Simulation summary

Ti2InN (R-3m), Ga substituting for In, 1 in 7 by mBEEF (remark: doubtful: it includes the strain energy of another functional's geometry) => ΔE_sub -0.34 eV
NiAs-type AlP (P63/mmc), Mo substituting for Al, 1 in 24 by PET-OMat-S (machine-learned potential) => ΔE_sub 0.63 eV
Ba3ZrRu2O9 (P63/mmc), substitutional Bi impurity at the Ru site (Bi_Ru), 1 out of 4 by HSE06 (remark: doubtful: the cell isn't fully relaxed) => ΔE_sub 0.84 eV
Hf4TiC2N3 (Immm), P substituting for C, 1 in 6 by HSE06 (remark: doubtful: it includes the strain energy of another functional's geometry) => ΔE_sub 1.85 eV
In6AlP3As4 (Cm), substitutional Si impurity at the As site (Si_As) (site 4 of 4), 1 out of 12 by HSE06 => ΔE_sub 1.21 eV
CsCl-type TiRu, substitutional Y impurity at the Ti site (Y_Ti), 1 out of 16 by PBEsol => ΔE_sub 1.81 eV
Cu4In3Sn (Pmm2), substitutional Ga impurity at the In site (Ga_In) (site 2 of 3), 1 out of 12 by PET-OMAD-S (machine-learned potential) => ΔE_sub 0.02 eV
BaMgAu2Ga (I-4m2), substitutional In impurity at the Au site (In_Au), 1 out of 10 by PET-OMat-S (machine-learned potential) => ΔE_sub 0.83 eV
CaY2Se4 (P2/m), substitutional Te impurity at the Se site (Te_Se) (5-fold site), 1 out of 16 by MACE-MPA-0 (machine-learned potential) => ΔE_sub 0.87 eV
BeCd4Te5 (I-4), substitutional As impurity at the Te site (As_Te) (next to 4 Cd), 1 out of 20 by PBEsol => ΔE_sub 1.36 eV
TlTaF6 (Fm-3m), substitutional Hf impurity at the Ta site (Hf_Ta), 1 out of 4 by PBEsol (remark: doubtful) => ΔE_sub 1.14 eV
TaMo3S6Se2 (P-6m2), substitutional Cl impurity at the Se site (Cl_Se), 1 out of 8 by rVV10 => ΔE_sub -1.39 eV